Calculated properties

With DFT (r2SCAN), we obtain for Zn₃MgSe₃Te (Amm2) (-3% biaxial strain in the (001) plane) a static ε_r of 9.
With DFT-PBEsol, we obtain for MgCa₂B₂O₆ (C2/m) a static ε_r of 15.